Computed values

- PdNi3Si4 (space group Pm), -0.5% uniaxial strain along [100]: PBE mean density of states in a window of roughly ±0.2 eV centred on EF 0.312 states/eV per atom, total energy per atom referenced to zero strain 0.247 meV atom⁻¹, σ_uniaxial (tensile > 0) -0.970 GPa
- Na3As-type Rb₃As: PBEsol+D3 (remark: doubtful) mean density of states in a window of roughly ±0.2 eV centred on EF 0.074 states/eV per atom
- CSi₇ (space group Amm2, #38), +2.4% (100) biaxial strain: GFN1-xTB (tight binding) mean density of states in a window of roughly ±0.2 eV centred on EF 0.136 states/eV per atom, total energy per atom referenced to zero strain 13.19 meV atom⁻¹, direction-averaged in-plane stress σip (positive for tension) 4.515 GPa
- Ag₄AsF (space group R-3m, #166), under an applied pressure of 2.5 GPa: PBEsol mean density of states in a window of roughly ±0.2 eV centred on EF 0.177 states/eV per atom
- CrWN₂ (space group Pmm2, #25), under uniaxial strain of -2% in the [010] direction: PBE mean density of states in a window of roughly ±0.2 eV centred on EF 0.634 states/eV per atom, mean Fermi speed 3.267 10⁵ m/s, total energy per atom referenced to zero strain 7.416 meV atom⁻¹, σ_uniaxial (tensile > 0) -13.13 GPa
- WSiC₂ (space group P3m1, #156), applied [1-100]–[0001] shear of +4.5%: PBEsol mean density of states in a window of roughly ±0.2 eV centred on EF 0.322 states/eV per atom, total energy per atom referenced to zero strain 3.839 meV atom⁻¹, shear stress component 2.445 GPa
- AgTl (space group P4/mmm): PBE mean density of states in a window of roughly ±0.2 eV centred on EF 0.345 states/eV per atom, modulus of rigidity (Hill average) 3.70 GPa, Young's modulus E in the Hill approximation 10.76 GPa, elastic stiffness constant C11 43.77 GPa, elastic stiffness constant C12 35.92 GPa, elastic stiffness constant C13 40.58 GPa
- VOTe (space group Pmn2₁, #31), constrained to the VOSe lattice: r2SCAN+rVV10 mean density of states in a window of roughly ±0.2 eV centred on EF 0.419 states/eV per atom, spin polarization near the Fermi level 52.81 %, largest local magnetic moment (spin contribution) 1.860 μ_B